Calculated properties

1. orthorhombic HfIrRhNi [Pmmm]: DFT-PBEsol formation energy -0.7 eV per atom
2. tetragonal RuPt2Zn [I-4m2]: DFT-PBEsol formation energy -0.1 eV per atom
3. tetragonal Mg4RhZn [P4/mmm]: DFT-PBEsol formation energy -0.2 eV per atom
4. tetragonal Ta2AgCu [P4mm]: PET-MAD-S 1.6 (machine-learned potential) formation energy 0.2 eV per atom
5. K3RbAg2Bi2 [Pm]: DFT-PBEsol formation energy -0.3 eV per atom
6. trigonal Ge2S2SeTe [P3m1]: optB88-vdW formation energy -0.2 eV per atom
7. tetragonal LaTiAu2Ga [I-4m2]: DFT-HSE06 formation energy -0.6 eV per atom
8. orthorhombic Zn4SSe2Te [Cmmm]: DFT-PBEsol formation energy -0.4 eV per atom
9. orthorhombic ScZr4Al [Cmmm]: PET-MAD-S 1.6 (machine-learned potential) formation energy -0.2 eV per atom
10. trigonal Zn3Ga3Te2SeI3 [P31m]: MS-PBEl (remark: doubtful: it includes the strain energy of another functional's geometry) formation energy -0.3 eV per atom
11. tetragonal BaCaSi4 [I-4m2]: r²SCAN+SOC formation energy -0.4 eV per atom
12. BaPtSe [P63/mmc]: PET-OMAD-S (machine-learned potential) formation energy -1.1 eV per atom
13. orthorhombic Al2Ga4PAs5 [Pmm2]: r²SCAN+rVV10 (remark: doubtful: it includes the strain energy of another functional's geometry) formation energy -0.5 eV per atom
14. hexagonal ScRu3B2 [P6/mmm]: DFT-PBEsol formation energy -0.4 eV per atom
15. triclinic MgCdSi2Sb3As [P1]: DFT-r2SCAN formation energy -0.1 eV per atom
16. Sc2PbSb [R-3m]: DFT-PBEsol formation energy -0.6 eV per atom